Ga$_{2}$AlPAs$_{2}$ in I-4m2
functional: PET-OMAD-S (machine-learned potential)
C$_{44}$: 48.26 GPa
ν (Hill average): 0.272
hardness (Vickers, empirical estimate): 5.619 GPa
speed of sound (longitudinal, polycrystalline): 5.202 km s⁻¹
shear sound speed (polycrystalline): 2.911 km s⁻¹
elastic Debye temperature θ$_{D}$: 344.9 K

TaWMo2S5Se3 in Pm
functional: r2SCAN+rVV10
remark: doubtful
electronic density of states near the Fermi level (within about 0.4 eV): 0.236 states/eV per atom

TiO$_{2}$(001) surface in Pnma, 4.5 Å thick layer
functional: PBE
average nearest-neighbor distance ⟨d$_{NN}$⟩: 1.869 angstrom
film thickness measured between the outermost atomic centers: 3.216 angstrom
min. internuclear distance: 1.817 angstrom

Rb$_{2}$Al$_{2}$As$_{2}$O$_{7}$ in Imm2
functional: r2SCAN
lattice parameter a: 5.448 angstrom
b lattice parameter: 9.604 angstrom
unit-cell parameter c: 8.909 angstrom